According to LDA, brookite (TiO$_2$) has an energy relative to anatase of -3.93 meV per atom.

According to MACE-MPA-0 (machine-learned potential), monoclinic SiO$_2$ (C2/m, #12) has an energy relative to anatase of 27.20 meV per atom.